r²SCAN+rVV10 gives Cs4Fe3AuAl3H18 (R3) a volume per atom of 13.5 Å^3/atom.
r²SCAN+rVV10 predicts that LuSbS3 (Pnma) has a volume per atom of 24.3 Å^3/atom.